We ran r2SCAN on rhombohedral Zr₂Ti₄C₅ (R3̄m) and found that its density of states within about 0.4 eV of the Fermi energy is 0.468 states/eV per atom.